Q: What does r2SCAN give for V(Ir) (q = 0) in Ti3Ir (Immm) (36-atom supercell)?
A: The mean radial shift ⟨Δr⟩ of the defect's first neighbours (negative if inward) is -0.135 Å and the displacement d_max of the most displaced host atom is 0.179 Å.

Task: estimate the r2SCAN result for Al(Cu) (q = 0) in CoCuAl2 (Fm-3m) (32-atom supercell).
Answer: mean radial shift ⟨Δr⟩ of the defect's first neighbours (negative if inward) 0.071 Å and displacement d_max of the most displaced host atom 0.071 Å

Q: What does r2SCAN give for V(O) (q = 0) (site 3 of 9) in anhydrous phase B-type Mg14Ge5O24 (86-atom supercell) (remark: doubtful: the result may have an error that comes from the set-up or the analysis)?
A: The mean radial shift ⟨Δr⟩ of the defect's first neighbours (negative if inward) is -0.192 Å.

Task: estimate the r2SCAN result for a neutral Te vacancy (next to 1 Ca and 5 La) in CaLa3Te4 (Cmmm) (32-atom cell).
Answer: mean radial shift ⟨Δr⟩ of the defect's first neighbours (negative if inward) -0.026 Å and displacement d_max of the most displaced host atom 0.060 Å

Q: What does r2SCAN give for V(Br) (q = 0) (next to 8 Br, 1 La, 1 Na and 2 Sr) in NaSrLaBr6 (P3) (27-atom supercell)?
A: The mean radial shift ⟨Δr⟩ of the defect's first neighbours (negative if inward) is -0.020 Å and the displacement d_max of the most displaced host atom is 0.301 Å.

Task: estimate the r2SCAN result for V(Si) (q = 0) (site 2 of 2) in MoSi3C4 (Pmm2) (32-atom supercell).
Answer: mean radial shift ⟨Δr⟩ of the defect's first neighbours (negative if inward) 0.210 Å and displacement d_max of the most displaced host atom 0.284 Å

Task: estimate the r2SCAN result for Ge(Ni) (q = 0) (site 2 of 3) in Y2Ni4SnGe3 (P-4m2) (30-atom supercell).
Answer: mean radial shift ⟨Δr⟩ of the defect's first neighbours (negative if inward) 0.152 Å and displacement d_max of the most displaced host atom 0.153 Å

Task: estimate the r2SCAN result for V(Li) (q = 0) in LiRuBi2O6 (P21/c) (40-atom supercell) (remark: not the ground state).
Answer: mean radial shift ⟨Δr⟩ of the defect's first neighbours (negative if inward) 0.087 Å and displacement d_max of the most displaced host atom 0.254 Å

Task: estimate the r²SCAN+D3(BJ) result for V(S) (q = 0) (site 5 of 5) in Sn2Pt2S5Se3 (Pm) (24-atom supercell).
Answer: mean radial shift ⟨Δr⟩ of the defect's first neighbours (negative if inward) 0.100 Å and displacement d_max of the most displaced host atom 0.230 Å

Q: What does rev-vdW-DF2 give for V(O) (q = 0) (next to 3 Mo) in ordered W0.5Mo0.5O2 (P-6m2) (+2% biaxial strain in the (0001) plane, 24-atom supercell)?
A: The mean radial shift ⟨Δr⟩ of the defect's first neighbours (negative if inward) is 0.000 Å and the displacement d_max of the most displaced host atom is 0.055 Å.

Task: estimate the r2SCAN result for V(Cs) (q = 0) (12-fold site) in Cs2TeOF4 (Cmcm) (32-atom supercell).
Answer: mean radial shift ⟨Δr⟩ of the defect's first neighbours (negative if inward) 0.202 Å and displacement d_max of the most displaced host atom 0.619 Å

Q: What does PBEsol give for a neutral Fe-on-Nb antisite (next to 4 Fe and 4 Mn) in Nb4Mn3Fe (Pmmm) (32-atom cell)?
A: The mean radial shift ⟨Δr⟩ of the defect's first neighbours (negative if inward) is 0.003 Å and the displacement d_max of the most displaced host atom is 0.079 Å.

Task: estimate the r2SCAN result for V(Pd) (q = 0) (site 6 of 7) in Pt3Pd13 (Amm2) (32-atom supercell).
Answer: mean radial shift ⟨Δr⟩ of the defect's first neighbours (negative if inward) -0.061 Å and displacement d_max of the most displaced host atom 0.081 Å

Q: What does r2SCAN give for V(O) (q = 0) (next to 2 Cr and 1 Te) in MnCr2TeO8 (Cmmm) (24-atom supercell) (remark: not the ground state)?
A: The mean radial shift ⟨Δr⟩ of the defect's first neighbours (negative if inward) is 0.001 Å and the displacement d_max of the most displaced host atom is 0.147 Å.

Task: estimate the r2SCAN result for V(Zn) (q = 0) in ordered Mg2.5Zn0.5Ga2 (P4/mmm) (40-atom supercell).
Answer: mean radial shift ⟨Δr⟩ of the defect's first neighbours (negative if inward) -0.095 Å and displacement d_max of the most displaced host atom 0.128 Å

Task: estimate the r2SCAN result for V(In) (q = 0) (site 2 of 4) in In4N3P (P3m1) (32-atom supercell) (remark: doubtful: the result may have an error that comes from the set-up or the analysis).
Answer: mean radial shift ⟨Δr⟩ of the defect's first neighbours (negative if inward) 0.191 Å

Task: estimate the r2SCAN result for Ti(Mo) (q = 0) (site 1 of 3) in TiMo3C2N2 (P3m1) (32-atom supercell).
Answer: mean radial shift ⟨Δr⟩ of the defect's first neighbours (negative if inward) 0.016 Å and displacement d_max of the most displaced host atom 0.066 Å

Task: estimate the r2SCAN result for V(W) (q = 0) in NbW2MoB4 (Amm2) (24-atom supercell).
Answer: mean radial shift ⟨Δr⟩ of the defect's first neighbours (negative if inward) -0.028 Å and displacement d_max of the most displaced host atom 0.078 Å

Task: estimate the r²SCAN+D3(BJ) result for S(Se) (q = 0) (site 4 of 7) in Sn2Ge2SSe7 (P3m1) (36-atom supercell).
Answer: mean radial shift ⟨Δr⟩ of the defect's first neighbours (negative if inward) -0.042 Å and displacement d_max of the most displaced host atom 0.046 Å

Q: What does HSE06 give for Vac(F) (q = 0) in CrVP2O8F2 (P-1) (28-atom supercell)?
A: The mean radial shift ⟨Δr⟩ of the defect's first neighbours (negative if inward) is 0.235 Å and the displacement d_max of the most displaced host atom is 0.485 Å.

Task: estimate the r2SCAN result for Ti(Bi) (q = 0) in Ti4GeC2Bi (P-6m2) (32-atom supercell).
Answer: mean radial shift ⟨Δr⟩ of the defect's first neighbours (negative if inward) -0.013 Å and displacement d_max of the most displaced host atom 0.050 Å

Q: What does r2SCAN give for Ni(Y) (q = 0) (site 1 of 2) in YNiP (P63/mmc) (36-atom supercell)?
A: The mean radial shift ⟨Δr⟩ of the defect's first neighbours (negative if inward) is -0.037 Å and the displacement d_max of the most displaced host atom is 0.130 Å.

Task: estimate the r2SCAN result for a neutral Ag vacancy in Ca2AgIn8 (P4/mmm) (44-atom cell).
Answer: mean radial shift ⟨Δr⟩ of the defect's first neighbours (negative if inward) -0.162 Å and displacement d_max of the most displaced host atom 0.163 Å

Q: What does r2SCAN give for V(In) (q = 0) in Ca5Cu2In (Fmmm) (32-atom supercell)?
A: The mean radial shift ⟨Δr⟩ of the defect's first neighbours (negative if inward) is 0.035 Å and the displacement d_max of the most displaced host atom is 0.183 Å.